Computed values

baddeleyite-type hafnium(IV) oxide, S_O-La_Hf pair, charge -1, on the O site with 3 Hf at 2.04 to 2.14 Å, atom: S with 4 Hf at 2.40 to 3.21 Å, 9 O at 2.64 to 3.08 Å and 1 La at 2.76 Å, part of the defect by r2SCAN ΔSCF (remark: such values missed their lab check, which had only other elements) -> S 2p binding energy minus that of sulfur substituting for oxygen in charge state 0 -0.31 eV, S 2p BE shift due to initial-state effects, relative to the S-on-O defect at q = 0 -0.27 eV, final-state relaxation contribution to the S 2p BE shift (reference: S on the O sublattice at charge 0) -0.04 eV